[LAK on r2SCAN geometries] amorphous In-Ga-Zn-O (In:Ga:Zn = 1:3:6), O atom (bonded to 1 Ga and 3 Zn; 2.47 Å from the defect) at interstitial H (charge -1; as a hydroxyl; nearest metals Zn at 2.3 Å, Zn at 2.4 Å, Ga at 2.4 Å, Zn at 2.7 Å and Zn at 2.9 Å) (remark: such values missed their lab check; a learned potential made the glass; metals trap two of the electrons, and in HSE06 such forms are almost never as stable as charge +1): quadrupole coupling C_Q of ¹⁷O = -1.85 MHz
[RPBE//rev-vdW-DF2] the reaction SiHCl* → SiCl* + H* on Rh(111) (remark: the saddle is mainly another motion than the bond's breaking): activation barrier from the adsorbed reactant = 0.03 eV
[rev-vdW-DF2//r2SCAN+rVV10] amorphous InGaZnO4 with 6.9 OH per nm², reaction O-AlMeCl* + H2O → O-AlCl(OH)* + CH4 (co-reactant's ligand exchange; following O-H* + AlMe2Cl → O-AlMeCl* + CH4; the grafted Al is bonded to one O and one OH of the surface), 1.16 nm² cell (remark: r2SCAN+rVV10 missed its lab check on barriers; a higher saddle may lie on the way; one patch of a glass that a learned potential made; other bonds change too; the barrier may be largely the molecule's release from another site): activation barrier (from the adsorbed state) = 1.15 eV, transition-state energy (relative to the separated reactants) = 0.36 eV, reverse barrier (from the adsorbed products) = 1.89 eV, overall barrier (largest rise from any state to a later one, desorption included) = 1.25 eV
[CCSD(T)//ωB97X-D3(BJ)] the gas-phase dissociation SnH(OH)3 → Sn(OH)3 + H (remark: not checked against measurements): bond dissociation energy at 0 K = 3.10 eV
[PBE0-D3(BJ)/SMD//B3LYP-D4] aqueous-phase reaction between H2O and Si(OH)3(OHf(OH)3) producing Si(OH)4 and Hf(OH)4, undissociated species, c = 1 mol/L, pure H2O as implicit solvent only (remark: checked against only a few measurements): Gibbs energy of reaction at 25 °C = 15.4 kJ/mol
[ωB97M-V//ωB97X-D3(BJ)] gaseous Rh(O)H⁻, doublet, anion of: hydridooxorhodium (remark: a ground state's spin is unsure): electronic energy of the quartet relative to the doublet = 0.05 eV
[hybrid DFT (HSE06)] Sn-doped polar orthorhombic ZrO2 (Pca2₁) with Sn on 6.25% of cation sites, zero external stress, one Zr30Sn2O64 SQS supercell, one domain, index 1 for the long axis and 3 for the polar axis, pointing along P relative to fluorite (remark: not checked against measurements): piezoelectric constant e33 = -1.89 C/m², piezoelectric constant e31 = -2.93 C/m², piezoelectric constant e32 = -2.13 C/m², piezoelectric constant e15 = -0.45 C/m², piezoelectric constant e24 = 0.55 C/m²
[LDA on r2SCAN+rVV10 geometries] a shorted capacitor of tetragonal (P4mm) BaTiO3 (001) between RuO2-ended SrRuO3(001) electrodes, 17 cation planes thick, ending in BaO, at -3% biaxial strain, cubic perovskite SrRuO3 strained to fit the film, abrupt single-domain model (remark: the same calculation in r2SCAN+rVV10 missed its lab check; sensitive to the k-mesh; sensitive to spin; carriers spilled into the film in r2SCAN+rVV10, so barriers and fields reflect a pinned band edge, not the interface; includes any change in the interface's bonding): change in the electron barrier on polarization switching (pointing away from the electrode minus toward it) = 1.22 eV
[transition-state theory on r2SCAN+rVV10] disordered RuO2 layer on Ru(0001), with 3.8 OH per nm² (a model of ruthenium's native oxide), reaction [C4H12NSi]* + Ru(tmm)(CO)3 → [C4H12NSi]Ru(tmm)(CO)2* + CO (Ru(tmm)(CO)3 = tricarbonyl(trimethylenemethane)ruthenium) at a full inhibitor layer of bis(dimethylamino)dimethylsilane (bound by SiMe2(NMe2)2 + H* → SiC4H12N* + C2H7N; 1.9 per nm²), less one molecule per cell,, 1.57 nm² cell, gas at 10 Pa (remark: not checked against measurements; an unconfirmed saddle; one patch of a glass that a learned potential made; the separated products may be too high; with estimated vibrations): log10 of the net rate per site in s⁻¹, ignoring competing reactions (150 °C) = -15.4, log10 of the net rate per site in s⁻¹, ignoring competing reactions (250 °C) = -12.7, log10 of the net rate per site in s⁻¹, ignoring competing reactions (350 °C) = -10.8
[scalar-relativistic CCSD(T)] free pair of neutral sodium and manganese atoms, lowest electronic state found, head-on collision, vs. center-of-mass energy (remark: not checked against measurements): distance of closest approach (at 1 eV) = 2.271 Å, distance of closest approach (at 10 eV) = 1.451 Å, distance of closest approach (at 30 eV) = 1.152 Å, distance of closest approach (at 100 eV) = 0.864 Å, distance of closest approach (at 300 eV) = 0.612 Å, distance of closest approach (at 1000 eV) = 0.4136 Å
[ωB97X-D3(BJ)] gaseous SnHMe3⁺, doublet, cation of: hydridotrimethyltin: lowest Hirshfeld spin population on one methyl ligand = 0.04, highest Hirshfeld spin population on one methyl ligand = 0.74
[r2SCAN + T-matrix and Boltzmann transport] zinc-blende GeSi [F-43m, #216], substitutional niobium impurity at the germanium site, chemically ordered cell, 1E20 defects/cc, each of charge +1, Nb relaxes away from the substitutional site, carrier scattering of phonons omitted (remark: this method missed its lab check on dopants that give free carriers; the real, disordered material conducts heat much less well): lattice thermal conductivity at 300 K (with only the defect's mass change) = 112 W/(m K), lattice thermal conductivity at 300 K (with only the defect's force-constant change) = 46.5 W/(m K)
[HSE06-D3(BJ)//r2SCAN+rVV10] YF3 (010) surface, reaction Y* + PMe3(g) → Y(PMe3)* at a top Y atom (originally bonded to 8 F), 1.66 nm² slab cell (remark: not checked against measurements): reaction energy of the ligand's uptake = -1.15 eV
[r2SCAN-D4//ωB97X-D3(BJ)] fragmentation of an isolated GeH(NH2) molecule into GeH⁻ and NH2 upon electron attachment (remark: not checked against measurements): thermochemical threshold energy at 0 K = 2.31 eV
[transition-state theory on rev-vdW-DF2//r2SCAN+rVV10 (no better than guessing on published processes)] (100)-oriented Cu2O carrying 5.6 OH/nm² in bridge sites (simulating copper's native oxide) relative to an amorphous SiO2 substrate carrying 4.1 OH/nm², initial uptake of HfCl4 after the inhibitor (dimethylamino)trimethylsilane (100 Pa; a full layer wherever it stays), P_prec = 10 Pa (remark: this method missed its lab check on sticking probabilities; first steps on ideal surfaces, not a film's selectivity; one patch of a glass that a learned potential made; the limits are for a further step that takes 1 s or no time; the slab has a lower form; this approach missed its lab check on selectivity; uptake on SiO2 may be too high; uptake on oxidised Cu is rough): lower limit of log10 of the uptake rate on oxidised Cu over that on SiO2 (150 °C) = -6.1, lower limit of log10 of the uptake rate on oxidised Cu over that on SiO2 (250 °C) = -4.3, upper limit of log10 of the uptake rate on oxidised Cu over that on SiO2 (150 °C) = -2.2, upper limit of log10 of the uptake rate on oxidised Cu over that on SiO2 (250 °C) = -1.9
[transition-state theory on rev-vdW-DF2//r2SCAN+rVV10] Si(110), with one H on each top Si atom, reaction Si-H* + AsH3 → Si-AsH2* + H2, 1.25 nm² cell, gas at 10 Pa (remark: this method missed its lab check on sticking probabilities): Arrhenius activation energy of the reaction from the adsorbed state (250 °C) = 1.85 eV, log10 of the rate constant of the reaction from the adsorbed state in s⁻¹ (250 °C) = -6.2, log10 of the reverse rate constant in s⁻¹ (250 °C) = -10.9, log10 of the reaction probability per collision (250 °C) = -19.7
[DFT (PBEsol)] C at the Σ5 (210)[001] symmetric tilt grain boundary in fcc Cu, one solute atom per 0.86 nm² (remark: the same calculation in r2SCAN missed its lab check): segregation energy from an interstitial site in bulk Cu (negative if bound) (most stable site) = -0.87 eV
[r2SCAN + T-matrix and Boltzmann transport] 3C-carborundum [F-43m, #216], substitutional yttrium impurity at the silicon site, -1 charge state, excluding phonon scattering by free carriers (remark: this method missed its lab check on dopants that give free carriers; the defect's scattering is probably a little low; may not be converged in the phonon mesh; rough, as it's largely extrapolated to long waves): lattice thermal conductivity at 300 K (1e21 defects/cm³) = 70.1 W/(m K)
[ωB97X-D3(BJ)] TS of the protolysis SiHCl3(g) + H2O2(g) → SiHCl2OOH(g) + HCl(g), reaction path with spin multiplicity 1: Si-Cl distance (breaking bond) = 2.54 Å, Si-Cl Mayer bond order (breaking bond) = 0.54, H-O distance (breaking bond) = 1.12 Å, H-O Mayer bond order (breaking bond) = 0.55, Si-O distance (forming bond) = 1.79 Å, Si-O Mayer bond order (forming bond) = 0.85
[DD-RSH-CAM] InAl7N8 [Cm, #8], substitutional lead impurity at the indium site, ordered phase of the alloy (remark: this method missed its lab check): highest stable charge = 1 e, lowest stable charge = -1 e
[B2GP-PLYP-D3(BJ)//ωB97X-D3(BJ)] the gas-phase ion-pair formation e⁻ + ZrCl2(NEtMe) → ZrCl(NEtMe)⁺ (rearranged) + Cl⁻ + e⁻ (remark: not checked against measurements): thermochemical threshold energy at 0 K = 7.71 eV
[unimolecular rate theory on ωB97M-V//PBE0-D3(BJ)] gaseous TaF3, 10 Pa in 100 Pa of N2 (remark: this method missed its lab check on main-group rates; the fastest channel needs a change of spin, so may be far slower; a ground state's spin is unsure): log10 of an upper bound on the total one-step unimolecular decomposition rate in s⁻¹ (100 °C) = -73.7, log10 of an upper bound on the total one-step unimolecular decomposition rate in s⁻¹ (200 °C) = -55.3, log10 of an upper bound on the total one-step unimolecular decomposition rate in s⁻¹ (300 °C) = -43.4, log10 of an upper bound on the total one-step unimolecular decomposition rate in s⁻¹ (400 °C) = -35.0
[ωB97X-D3(BJ)] gaseous Se(SH), name: (sulfanyl)selenium: Se-S distance = 2.113 Å
[PBE0-D3(BJ)] gas-phase reaction Cr(CO)6 → Cr(CO)5 + CO (remark: this method missed its lab check): bond dissociation enthalpy at 298 K = 184.5 kJ/mol, reaction entropy at 298 K and 1 bar = 173 J/(mol K)
[r2SCAN+rVV10] hydroxylated bixbyite In2O3(111) with 3.4×10¹⁴ cm⁻² bridging OH groups, reaction OH* + aniline → NHPh* + H2O (surface group's replacement), in-plane supercell area 1.78 nm² (remark: the product isn't quite the equation's): length of the new In-N bond in the product = 2.16 Å
[r2SCAN+rVV10] a-Ta2O5 (4.7 OH/nm²), reaction Mo(PhEt)2 → Mo(PhEt)* + PhEt (Mo(PhEt)2 = bis(ethylbenzene)molybdenum), in-plane cell area 1.27 nm² (remark: this method missed its lab check on barriers; a lower path may exist; crowded by its periodic images; from a constrained structure, not a true saddle; one patch of a glass that a learned potential made; the slab has a lower form): activation barrier (from the adsorbed state) = 2.54 eV
[harmonic transition-state theory on r2SCAN+rVV10//rev-vdW-DF2] Si2H6* dissociation to 2 SiH3* on the Si termination of CoSi2(111) (remark: the same calculation in rev-vdW-DF2 missed its lab check on barriers; an adsorbed state has a lower form, perhaps behind a barrier): log10 of the forward rate constant in s⁻¹ (200 °C) = 4.0, log10 of the forward rate constant in s⁻¹ (300 °C) = 5.3, log10 of the forward rate constant in s⁻¹ (400 °C) = 6.2
[scalar-relativistic PBE0] free pair of neutral nickel and rhodium atoms, CM-frame energies, classical scattering off the repulsive wall of the lowest electronic state found (remark: not checked against measurements): momentum-transfer cross section (at 100 eV) = 3.83 Å², momentum-transfer cross section (at 300 eV) = 2.45 Å², momentum-transfer cross section (at 1000 eV) = 1.39 Å², momentum-transfer cross section (at 3000 eV) = 0.760 Å²
[DFT (PBEsol)] polar orthorhombic (Pca21) Hf0.5Zr0.5O2 with Mn on 3.12% of the cation sites and compensating vacancies on 1.56% of the O sites, stress-free, one quasi-random Zr16Hf15MnO63 cell, uniform polarization reversal through the tetragonal structure (remark: not checked against measurements): switching barrier = 48.2 meV per formula unit, energy of the reversed state relative to the start, with the dopants left in place = 10.7 meV per formula unit, spontaneous polarization (half the charge switched along c) = 50.4 μC/cm²
[hybrid DFT (HSE06)] an O vacancy with added N near the interface of amorphous SiO2 on amorphous InGaZnO4, 0.3 Å into the amorphous SiO2 from interface 1 (remark: one site in one model; this method missed its lab check): isotropic N-14 hyperfine coupling of the atom with the most spin (charge state 0) = 30.3 MHz
[r2SCAN+rVV10] amorphous-phase TiO2, one H2 molecule, at rest in the deepest energy well of a single cell, centered 2.29 Å from the closest atom of the undisturbed matrix, with a closest contact of 2.23 Å between H and O (remark: a learned potential made the glass): Bader charge of the molecule = -0.02 e, bond length in the molecule = 0.744 Å, largest displacement of an atom of the glass = 0.14 Å, strain energy of the glass = 0.05 eV
[binary-encounter-Bethe (BEB) theory on Hartree-Fock orbitals with an ωB97M-V threshold] gaseous SiCl3(NCO), name: trichloro(isocyanato)silane (remark: not checked against measurements): peak total electron-impact ionization cross section = 14.6 Å², electron energy at the peak of the ionization cross section = 80 eV